Simulation summary

With HSE06 ΔSCF on r2SCAN geometries, we obtain for a Zn atom (neighbours O at 1.89, 1.91 and 2.06 Å; H at 1.66 Å; nearest metal In at 2.88 Å; 1.66 Å from the defect) at an O vacancy with one H 3.4 Å away (charge -1; as H on metal; the missing O was bonded to 3 In and 1 Zn; the metals nearest to the vacant site are Ga at 1.6 Å, In at 1.7 Å, In at 2.4 Å, Zn at 3.0 Å and In at 3.6 Å) in amorphous 2:1:1 indium-gallium-zinc oxide (remark: not checked against measurements; a learned potential made the glass; metals trap two of the electrons, and in HSE06 such forms are almost never as stable as charge +1; without the cell's charged background, about 0.2 eV higher per unit of positive charge) a core-level Zn 2p binding-energy shift (relative to its element's mean in the defect-free film) of 0.10 eV.
With HSE06 ΔSCF on r2SCAN geometries, we obtain for a Zn atom (neighbours O at 1.90, 1.92 and 1.97 Å; H at 1.76 Å; nearest metal Zn at 2.87 Å; 1.76 Å from the defect) at an O vacancy holding one H (charge +1; as H on metal; the missing O was bonded to 2 In and 2 Zn; nearest metals Zn at 1.8 Å, In at 2.0 Å, In at 2.5 Å, Zn at 2.7 Å and In at 3.5 Å) in amorphous In-Ga-Zn oxide (In:Ga:Zn = 2:1:3) (remark: not checked against measurements; a learned potential made the glass; without the cell's charged background, about 0.2 eV higher per unit of positive charge) a core-level Zn 2p binding-energy shift (relative to its element's mean in the defect-free film) of 0.36 eV.
Calculations on a Zn atom (with a share of the trapped electrons; neighbours O at 2.02, 2.03 and 2.11 Å; nearest metal Zn at 2.51 Å; 1.54 Å from the defect) at an O vacancy (charge 0; the missing O was bonded to 1 Ga and 3 Zn; nearest metals Zn at 1.5 Å, Zn at 1.6 Å, Zn at 1.6 Å, Ga at 2.6 Å and Zn at 3.2 Å) in amorphous Ga-Zn oxide (Ga:Zn = 1:5) with HSE06 ΔSCF on r2SCAN geometries (remark: not checked against measurements; a learned potential made the glass) yield a core-level Zn 2p binding-energy shift (relative to its element's mean in the defect-free film) of -0.04 eV.
With r2SCAN ΔSCF, we obtain for a Zn atom (with a share of the trapped electrons; neighbours O at 1.90, 1.99 and 2.07 Å; nearest metal Ga at 2.38 Å; 4.61 Å from the defect) at an O vacancy holding one H (charge -1; as H on metal; the missing O was bonded to 2 Ga and 1 Zn; nearest metals Ga at 1.7 Å, Zn at 1.9 Å, Ga at 2.5 Å, Zn at 3.2 Å and Ga at 3.3 Å) in amorphous 1:3:6 indium-gallium-zinc oxide (remark: not checked against measurements; a learned potential made the glass; it may ionize in a larger cell; metals trap two of the electrons, and in HSE06 such forms are almost never as stable as charge +1; without the cell's charged background, about 0.2 eV higher per unit of positive charge) a core-level Zn 2p binding-energy shift (relative to its element's mean in the defect-free film) of -0.63 eV.
With r2SCAN ΔSCF, we obtain for a Zn atom (neighbours O at 1.90, 1.97, 2.10 and 2.16 Å; nearest metal Zn at 2.74 Å; 2.33 Å from the defect) at an O vacancy (charge +2; the missing O was bonded to 2 In and 1 Zn; nearest metals Zn at 2.3 Å, In at 2.5 Å, In at 2.9 Å, Zn at 3.2 Å and In at 3.2 Å) in amorphous In-Zn oxide (In:Zn = 5:1) (remark: not checked against measurements; a learned potential made the glass; without the cell's charged background, about 0.2 eV higher per unit of positive charge) a core-level Zn 2p binding-energy shift (relative to its element's mean in the defect-free film) of 0.87 eV.
With r2SCAN ΔSCF, we obtain for a Zn atom (neighbours O at 2.02, 2.07, 2.09, 2.09 and 2.31 Å; nearest metal Zn at 2.79 Å) in amorphous 1:1:2 indium-gallium-zinc oxide (quenched, defect-free, sample ID 8) (remark: not checked against measurements; a learned potential made the glass) a core-level Zn 2p binding-energy shift (relative to its element's mean in the defect-free film) of 0.18 eV.
With r2SCAN ΔSCF, we obtain for the Te-Zn pair (Te_P–Zn_Ga) in zinc-blende gallium monophosphide [F-43m, cubic] (charge 0, atom: Zn with 3 P at 2.32 Å and 1 Te at 2.65 Å, part of the defect) (remark: such values missed their lab check, which had only other elements; one k-point can split like atoms by about 0.3 eV) a core-level Zn 2p binding-energy shift (relative to Zn on Ga's site at charge -1) of 0.56 eV, an initial-state part of the Zn 2p shift (relative to Zn on Ga's site at charge -1) of 0.52 eV and a final-state (screening) part of the Zn 2p shift (relative to Zn on Ga's site at charge -1) of 0.04 eV.
Calculations on a metal with a share of the trapped electrons at an O vacancy (charge 0) in gallium zinc oxide (amorphous, 1 Ga per 2 Zn) with LAK ΔSCF on r2SCAN geometries (remark: not checked against measurements; a learned potential made the glass; some sites include a lasting rearrangement of the glass) yield a core-level Zn 2p binding-energy shift (relative to its element's mean in the defect-free film, mean over 24 sites where that is Zn) of 0.00 eV, a core-level Zn 2p binding-energy shift (relative to its element's mean in the defect-free film, lowest of 24 sites where that is Zn) of -0.48 eV, a core-level Zn 2p binding-energy shift (relative to its element's mean in the defect-free film, highest of 24 sites where that is Zn) of 0.59 eV, a scatter (1σ) of the core-level Zn 2p binding-energy shift (over 24 sites where that is Zn) of 0.27 eV, a core-level Zn 2p binding-energy shift (relative to its element's mean in the defect-free film, mean over the 4 sites where it's bonded to 2 O) of 0.18 eV and a core-level Zn 2p binding-energy shift (relative to its element's mean in the defect-free film, mean over the 19 sites where it's bonded to 3 O) of -0.06 eV.
With r2SCAN ΔSCF, we obtain for a Zn atom (with a share of the trapped electrons; neighbours O at 1.93, 2.00 and 2.05 Å; nearest metal Zn at 2.59 Å; 1.72 Å from the defect) at an O vacancy (charge 0; the missing O was bonded to 1 In and 3 Zn; nearest metals Zn at 1.7 Å, Zn at 1.7 Å, Zn at 1.7 Å, In at 2.5 Å and In at 3.4 Å) in indium zinc oxide (amorphous, 1 In per 5 Zn) (remark: not checked against measurements; a learned potential made the glass) a core-level Zn 2p binding-energy shift (relative to its element's mean in the defect-free film) of 0.02 eV.
Calculations on a Zn atom (bonded to 4 O at 1.95 to 2.07 Å; 1.3 Å from the defect's centre; 0.7 Å into the amorphous In3GaZn2O8 from the interface) at an In vacancy with added 2 H (charge +1; 1.5 Å into the amorphous In3GaZn2O8 from the interface) in a stack of bilayer of a-Al2O3 on top of a-In3GaZn2O8 with r2SCAN ΔSCF on HSE06 geometries (remark: atoms' shifts narrowly missed their lab check; one small model of the interface; includes a wider rearrangement of the stack) yield a core-level Zn 2p binding-energy shift (relative to the mean line inside the amorphous In3GaZn2O8 without the defect) of 0.99 eV.
With HSE06 ΔSCF on r2SCAN geometries, we obtain for a Zn atom (with a share of the trapped electrons; neighbours O at 1.90, 1.97 and 2.03 Å; nearest metal Ga at 2.46 Å; 1.51 Å from the defect) at an O vacancy (charge 0; the missing O was bonded to 2 Ga and 1 Zn; nearest metals Zn at 1.5 Å, Ga at 1.6 Å, Ga at 1.8 Å, Ga at 3.1 Å and Ga at 3.3 Å) in amorphous Ga-Zn oxide (Ga:Zn = 2:1) (remark: not checked against measurements; a learned potential made the glass) a core-level Zn 2p binding-energy shift (relative to its element's mean in the defect-free film) of 0.00 eV.
Calculations on a Zn atom (with a share of the trapped electrons; neighbours O at 1.96, 1.99 and 2.04 Å; nearest metal Ga at 2.39 Å; 4.61 Å from the defect) at an O vacancy holding one H (charge -1; as H on metal; the missing O was bonded to 1 In, 1 Ga and 2 Zn; nearest metals Zn at 1.9 Å, Zn at 2.0 Å, Ga at 2.2 Å, In at 2.2 Å and Ga at 3.4 Å) in amorphous 1:4:1 indium-gallium-zinc oxide with r2SCAN ΔSCF (remark: not checked against measurements; a learned potential made the glass; metals trap two of the electrons, and in HSE06 such forms are almost never as stable as charge +1; includes a lasting rearrangement of the glass; without the cell's charged background, about 0.2 eV higher per unit of positive charge) yield a core-level Zn 2p binding-energy shift (relative to its element's mean in the defect-free film) of -0.04 eV.
Calculations on a metal with a share of the trapped electrons at an O vacancy holding one H (charge -1; with two electrons trapped on metals) in amorphous 1:3:2 indium-gallium-zinc oxide with HSE06 ΔSCF on r2SCAN geometries (remark: not checked against measurements; a learned potential made the glass; without the cell's charged background, about 0.2 eV higher per unit of positive charge; some sites may ionize in a larger cell; some sites include a lasting rearrangement of the glass; most sites are probably less stable than at charge +1) yield a core-level Zn 2p binding-energy shift (relative to its element's mean in the defect-free film, lowest of 11 sites where that is Zn) of -0.98 eV, a core-level Zn 2p binding-energy shift (relative to its element's mean in the defect-free film, highest of 11 sites where that is Zn) of 0.35 eV, a core-level Zn 2p binding-energy shift (relative to its element's mean in the defect-free film, mean over the 3 sites where it's bonded to 2 O) of 0.33 eV and a core-level Zn 2p binding-energy shift (relative to its element's mean in the defect-free film, mean over the 8 sites where it's bonded to 3 O) of -0.42 eV.
With r2SCAN ΔSCF, we obtain for the Sn-Zn pair (Sn_In–Zn_Ga) in CuAu-type InGaAs2 (In and Ga in alternate (001) planes (the real alloy is mostly random), charge 0, atom: Zn with 4 As at 2.46 to 2.51 Å, part of the defect) (remark: such values missed their lab check, which had only other elements; one k-point can split like atoms by about 0.3 eV) a core-level Zn 2p binding-energy shift (relative to Zn on Ga's site at charge -1) of 0.26 eV, an initial-state part of the Zn 2p shift (relative to Zn on Ga's site at charge -1) of 0.26 eV and a final-state (screening) part of the Zn 2p shift (relative to Zn on Ga's site at charge -1) of 0.00 eV.
With LAK ΔSCF on r2SCAN geometries, we obtain for a Zn atom (neighbours O at 1.94 and 1.95 Å; H at 1.75 Å; nearest metal Zn at 2.67 Å; 1.56 Å from the defect) at an O vacancy holding one H (charge -1; as H on metal; the missing O was bonded to 1 In and 2 Zn; nearest metals Zn at 1.6 Å, Zn at 1.8 Å, In at 1.8 Å, In at 2.8 Å and Zn at 2.8 Å) in amorphous In-Ga-Zn oxide (In:Ga:Zn = 1:1:4) (remark: not checked against measurements; a learned potential made the glass; metals trap two of the electrons, and in HSE06 such forms are almost never as stable as charge +1; without the cell's charged background, about 0.2 eV higher per unit of positive charge) a core-level Zn 2p binding-energy shift (relative to its element's mean in the defect-free film) of 0.37 eV.
With HSE06 ΔSCF on r2SCAN geometries, we obtain for the vacancy-vacancy pair (Vac_Se–Vac_Zn) in zinc-blende ZnSe (charge 0, atom: Zn with 4 Se at 2.40 to 2.49 Å, 3.9 Å from the defect) (remark: such values missed their lab check, which had only other elements) a core-level Zn 2p binding-energy shift (relative to the perfect crystal) of -0.34 eV.
Calculations on a Zn atom (with a share of the trapped electrons; neighbours O at 1.90, 2.08 and 2.35 Å; nearest metal Ga at 2.42 Å; 2.07 Å from the defect) at an O vacancy holding one H (charge -1; as H on metal; the missing O was bonded to 1 In, 1 Ga and 2 Zn; nearest metals Ga at 2.0 Å, Zn at 2.1 Å, Zn at 2.1 Å, In at 2.5 Å and Ga at 3.3 Å) in amorphous In-Ga-Zn oxide (In:Ga:Zn = 3:1:2) with r2SCAN ΔSCF (remark: not checked against measurements; a learned potential made the glass; it may ionize in a larger cell; metals trap two of the electrons, and in HSE06 such forms are almost never as stable as charge +1; without the cell's charged background, about 0.2 eV higher per unit of positive charge) yield a core-level Zn 2p binding-energy shift (relative to its element's mean in the defect-free film) of -0.05 eV.
With r2SCAN ΔSCF, we obtain for a Zn atom (with a share of the trapped electrons; neighbours O at 1.93, 1.94 and 2.15 Å; nearest metal In at 2.64 Å; 1.76 Å from the defect) at an O vacancy with one H 3.6 Å away (charge -1; as H on metal; the missing O was bonded to 2 In, 1 Ga and 1 Zn; the metals nearest to the vacant site are Zn at 1.8 Å, In at 1.8 Å, Zn at 2.5 Å, In at 2.7 Å and In at 3.5 Å) in amorphous 4:1:1 indium-gallium-zinc oxide (remark: not checked against measurements; a learned potential made the glass; it may ionize in a larger cell; metals trap two of the electrons, and in HSE06 such forms are almost never as stable as charge +1; without the cell's charged background, about 0.2 eV higher per unit of positive charge) a core-level Zn 2p binding-energy shift (relative to its element's mean in the defect-free film) of -0.20 eV.
With PBEsol ΔSCF on HSE06 geometries, we obtain for a Zn atom (bonded to 3 O at 1.95 to 2.10 Å and 2 F at 2.07 to 2.17 Å; bonded to the added F; 1.1 Å into the amorphous InGaZn4O7 from the interface) at an O vacancy with added 2 F (charge 0; 1.3 Å into the amorphous InGaZn4O7 from the interface) in a stack of bilayer of a-HfO2 on top of a-InGaZn4O7 (remark: atoms' shifts narrowly missed their lab check; one small model of the interface) a core-level Zn 2p binding-energy shift (relative to the same atom without the defect) of 0.33 eV, an initial-state part of the Zn 2p shift (relative to the same atom without the defect) of 0.04 eV and a final-state (screening) part of the Zn 2p shift (relative to the same atom without the defect) of 0.29 eV.
Calculations on a Zn atom (neighbours O at 1.98, 2.01 and 2.13 Å; H at 1.66 Å; nearest metal In at 2.72 Å; 1.66 Å from the defect) at an O vacancy with one H 2.5 Å away (charge -1; as H on metal; the missing O was bonded to 1 In and 3 Zn; the metals nearest to the vacant site are In at 1.6 Å, Zn at 1.8 Å, Zn at 1.8 Å, Zn at 2.1 Å and In at 3.4 Å) in indium zinc oxide (amorphous, 1 In per 2 Zn) with r2SCAN ΔSCF (remark: not checked against measurements; a learned potential made the glass; it may ionize in a larger cell; metals trap two of the electrons, and in HSE06 such forms are almost never as stable as charge +1; without the cell's charged background, about 0.2 eV higher per unit of positive charge) yield a core-level Zn 2p binding-energy shift (relative to its element's mean in the defect-free film) of -0.01 eV.
Calculations on a Zn atom (bonded to 4 O at 1.91 to 2.17 Å; 2.3 Å from the defect's centre; 0.2 Å into the amorphous HfO2 from the interface) at interstitial H (charge +1; 1.0 Å into the amorphous InGaZnO4 from the interface) in a stack of bilayer of a-HfO2 on top of a-InGaZnO4 with HSE06 ΔSCF (remark: atoms' shifts narrowly missed their lab check; one small model of the interface) yield a core-level Zn 2p binding-energy shift (relative to the same atom without the defect) of 0.38 eV.
With r2SCAN ΔSCF, we obtain for Te on Si's site next to Zn on Si's site in diamond cubic Si [Fd-3m] (charge 0, atom: Zn with 3 Si at 2.32 Å and 1 Te at 2.67 Å, part of the defect) (remark: such values missed their lab check, which had only other elements; one k-point can split like atoms by about 0.3 eV) a core-level Zn 2p binding-energy shift (relative to Zn on Si's site at charge -2) of 1.03 eV, an initial-state part of the Zn 2p shift (relative to Zn on Si's site at charge -2) of 0.79 eV and a final-state (screening) part of the Zn 2p shift (relative to Zn on Si's site at charge -2) of 0.24 eV.
Calculations on a Zn atom (bonded to 4 O at 1.84 to 2.14 Å; 3.5 Å from the defect's centre; 1.6 Å into the amorphous InGaZnO4 from the interface) at an O vacancy with added H (charge +1; 0.1 Å into the amorphous SiO2 from the interface) in a stack of amorphous SiO2 on amorphous InGaZnO4 (model 2) with r2SCAN ΔSCF on HSE06 geometries (remark: atoms' shifts narrowly missed their lab check; one small model of the interface; includes a wider rearrangement of the stack) yield a core-level Zn 2p binding-energy shift (relative to the mean line inside the amorphous InGaZnO4 without the defect) of 0.81 eV.
With r2SCAN ΔSCF, we obtain for a Zn atom (neighbours O at 1.90, 1.95, 1.99 and 2.09 Å; nearest metal Zn at 2.89 Å; 2.65 Å from the defect) at interstitial H (charge +1; as a hydroxyl; nearest metals Zn at 2.5 Å, Zn at 2.5 Å, Zn at 2.5 Å, Zn at 2.6 Å and Zn at 2.8 Å) in amorphous 5:1:6 indium-gallium-zinc oxide (remark: not checked against measurements; a learned potential made the glass; includes a lasting rearrangement of the glass; without the cell's charged background, about 0.2 eV higher per unit of positive charge) a core-level Zn 2p binding-energy shift (relative to its element's mean in the defect-free film) of -0.01 eV.
With HSE06 ΔSCF on r2SCAN geometries, we obtain for a Zn atom (with a share of the trapped electrons; neighbours O at 1.99, 2.03 and 2.13 Å; nearest metal Zn at 2.63 Å; 1.54 Å from the defect) at an O vacancy (charge 0; the missing O was bonded to 1 Ga and 3 Zn; nearest metals Zn at 1.5 Å, Zn at 1.6 Å, Zn at 1.9 Å, Ga at 1.9 Å and Zn at 3.7 Å) in amorphous Ga-Zn oxide (Ga:Zn = 1:1) (remark: not checked against measurements; a learned potential made the glass) a core-level Zn 2p binding-energy shift (relative to its element's mean in the defect-free film) of 0.43 eV.
Calculations on a Zn atom (neighbours O at 1.96, 2.04, 2.08, 2.22 and 2.26 Å; nearest metal In at 2.99 Å; 1.74 Å from the defect) at an O vacancy (charge +2; the missing O was bonded to 2 In and 1 Zn; nearest metals Zn at 1.7 Å, In at 2.5 Å, In at 2.6 Å, In at 3.4 Å and In at 3.5 Å) in amorphous 10:1:1 indium-gallium-zinc oxide with HSE06 ΔSCF on r2SCAN geometries (remark: not checked against measurements; a learned potential made the glass; without the cell's charged background, about 0.2 eV higher per unit of positive charge) yield a core-level Zn 2p binding-energy shift (relative to its element's mean in the defect-free film) of 0.69 eV.
With r2SCAN ΔSCF on HSE06 geometries, we obtain for a Zn atom (bonded to 3 O at 1.89 to 2.01 Å and 1 N at 1.96 Å; bonded to the added N; 1.4 Å into the amorphous In3GaZn2O8 from the interface) at an O vacancy with added NH (charge 0; 0.1 Å into the amorphous In3GaZn2O8 from the interface) in a stack of bilayer of a-HfO2 on top of a-In3GaZn2O8 (remark: atoms' shifts narrowly missed their lab check; one small model of the interface; a lower structure may be missing) a core-level Zn 2p binding-energy shift (relative to the mean line inside the amorphous In3GaZn2O8 without the defect) of -0.43 eV.
Calculations on a Zn atom (neighbours O at 1.90, 2.01 and 2.03 Å; H at 1.57 Å; nearest metal Zn at 2.79 Å; 1.57 Å from the defect) at an O vacancy with one H 3.2 Å away (charge -1; as H on metal; the missing O was bonded to 1 In, 1 Ga and 2 Zn; the metals nearest to the vacant site are Ga at 1.5 Å, In at 1.9 Å, Zn at 2.2 Å, In at 3.0 Å and In at 3.6 Å) in amorphous 2:1:2 indium-gallium-zinc oxide with LAK ΔSCF on r2SCAN geometries (remark: not checked against measurements; a learned potential made the glass; metals trap two of the electrons, and in HSE06 such forms are almost never as stable as charge +1; without the cell's charged background, about 0.2 eV higher per unit of positive charge) yield a core-level Zn 2p binding-energy shift (relative to its element's mean in the defect-free film) of 0.17 eV.
With LAK ΔSCF on r2SCAN geometries, we obtain for a Zn atom (with a share of the trapped electrons; neighbours O at 1.96 and 1.98 Å; nearest metal Zn at 2.53 Å; 1.5 Å from the defect) at an O vacancy (charge 0; the missing O was bonded to 4 Zn; nearest metals Zn at 1.2 Å, Zn at 1.5 Å, Zn at 2.6 Å, Zn at 3.0 Å and Zn at 3.0 Å) in indium zinc oxide (amorphous, 1 In per 3 Zn) (remark: not checked against measurements; a learned potential made the glass; it may ionize in a larger cell; includes a lasting rearrangement of the glass) a core-level Zn 2p binding-energy shift (relative to its element's mean in the defect-free film) of 0.06 eV.